Computed values

Within PET-OMat-S (machine-learned potential), Au2 Ba1 Mg2 in I4/mmm is found to have a shear modulus (Hill average) of 16.21 GPa, a Young's modulus (Hill average) of 43.22 GPa, an elastic constant C11 of 58.74 GPa, an elastic constant C12 of 35.36 GPa, an elastic constant C13 of 34.93 GPa and an elastic constant C33 of 60.88 GPa.